Computed values

[In(C2H3O2)(H2O)5]²⁺ dissolved in water, octahedral, singlet, ligand bound by 1 carboxyl O; ligand, in any protonation state: acetate
functional: B3LYP-D4/C-PCM with no outer waters
maximum harmonic frequency ω_max: 3793 cm-1

antipolar orthorhombic (Pbca) ZrO2 with Cd on 3.12% of the cation sites and compensating vacancies on 1.56% of the O sites, stress-free, one quasi-random Zr31CdO63 cell
functional: r2SCAN+rVV10
remark: not checked against measurements
ΔE vs. Pca2_1: -12.2 meV per formula unit